YTiNbO6 (space group Pna21); r2SCAN+U; relative mass loss Δm/m_0 for the first O₂ release step 1.6 %
TiNbSbO₆ (space group P-1, #2); r2SCAN+U; relative mass loss Δm/m_0 for the first O₂ release step 6.7 %
Pb₅ZrTi₄O₁₅ (space group Cmm2, #35); r2SCAN+U; relative mass loss Δm/m_0 for the first O₂ release step 1.3 %
Mg2MnWO6 (space group R3); r2SCAN+U; relative mass loss Δm/m_0 for the first O₂ release step 12.5 %
CaTiO₃ (space group R-3, #148); r2SCAN+U; relative mass loss Δm/m_0 for the first O₂ release step 5.9 %
TiSn₂O₆ (space group P4₂/mnm, #136); HSE06 hybrid DFT; relative mass loss Δm/m_0 for the first O₂ release step 16.8 %
scheelite-type YAsO₄ (space group I4₁/a, #88); HSE06 hybrid DFT; relative mass loss Δm/m_0 for the first O₂ release step 17.6 %
ilmenite-type ZnSnO3 (space group R-3); HSE06 hybrid DFT; relative mass loss Δm/m_0 for the first O₂ release step 13.8 %
MgIrO4 (space group P2/c); r2SCAN meta-GGA; relative mass loss Δm/m_0 for the first O₂ release step 2.9 %
Mg₂IrO₄ (space group C222₁, #20); r2SCAN meta-GGA; relative mass loss Δm/m_0 for the first O₂ release step 10.5 %
CuRuO₄ (space group Pnc2, #30); r2SCAN meta-GGA; relative mass loss Δm/m_0 for the first O₂ release step 2.3 %
TiGeO₄ (space group Cmmm, #65); r2SCAN meta-GGA; relative mass loss Δm/m_0 for the first O₂ release step 17.3 %
Sr₂FeUO₆ (space group P2₁/c, #14); r2SCAN+U; relative mass loss Δm/m_0 for the first O₂ release step 4.2 %
Pb₂HfTiO₆ (space group I4mm, #107); r2SCAN+U; relative mass loss Δm/m_0 for the first O₂ release step 2.2 %
HgCd₅O₆ (space group C2/m, #12); r2SCAN meta-GGA; relative mass loss Δm/m_0 for the first O₂ release step 1.9 %